Simulation summary

Rh$_{2}$In$_{3}$, slab cut parallel to the (0001) plane, thickness ~11 Å, Al replacing the outermost In atoms
functional: PBEsol+DMFT
calculated VBM–CBM gap: 0.0 eV

ordered GaTe$_{0.5}$S$_{0.5}$ [C2/m, no. 12], isolated sheet, layer number N = 1
functional: r²SCAN+D3(BJ)
cleaving energy: 0.2 J m⁻²

Mg2Pd5Al [Pbam]
functional: r²SCAN+SOC
D(E) averaged from about 0.4 eV below to about 0.4 eV above E$_{F}$: 0.227 states/eV per atom

Hf$_{3}$Se$_{2}$ [I4/mmm, no. 139], isolated sheet, layer number N = 1
functional: r²SCAN+rVV10
remark: doubtful
work function Φ: 3.9 eV